α-Bi2Pd (C2/m), (001) face, film 11.2 angstroms in thickness; GGA-PBEsol; work function 4.06 eV
nickeline (NiAs), (11-20) face, film 7.3 angstroms in thickness; vdW-DF-cx; work function 5.06 eV
Au3In, slab model of the (100) surface, thickness of about 7 Å, with substitution of the outermost Au by Cd; LDA; work function 4.42 eV
Sc3Al, slab model of the (111) surface, thickness of about 10 Å, with substitution of the outermost Sc by Mg; GGA-PBE; work function 4.04 eV
TaNiSi2 (Pmn21), (100) face, film 6.1 angstroms in thickness; GGA-PBE; work function 4.45 eV
ordered Hf0.75Zr0.25N (R-3m), (11-20) face, film 4.8 angstroms in thickness; LDA; work function 3.45 eV
HfGe2 (Cmcm), (001) surface, 5.6 Å film; r²SCAN; work function 4.29 eV
ordered AlTe0.5Se0.25S0.25, P_S defect in a sheet, substitution level 1/4; LDA (remark: doubtful); work function 5.12 eV